Simulation summary

At the dielectric-dependent range-separated hybrid r2SCAN level, OH on As's site in free-standing monolayer arsenene (buckled honeycomb) shows a favored charge state with the Fermi energy at the gap centre of 0.00 e, a most positive stable charge state of 1 e and a lower end of the range of stable charges of -1 e.
According to hybrid DFT (HSE06), Zn on In's site beside a vacancy of Se in free-standing monolayer InSe has a favored charge state with the Fermi energy at the gap centre of 0.00 e, a most positive stable charge state of 1 e and a lower end of the range of stable charges of -1 e.
According to hybrid DFT (HSE06), nitrogen ad-atom on a free-standing GaSe sheet one layer thick (remark: a charge is only barely stable) has a favored charge state with the Fermi energy at the gap centre of 0.00 e, a most positive stable charge state of 1 e and a lower end of the range of stable charges of -1 e.
According to rev-vdW-DF2, Ni_Mo with an adjacent S vacancy in freestanding single-layer 2H-MoS₂ has a favored charge state with the Fermi energy at the gap centre of 0.00 e.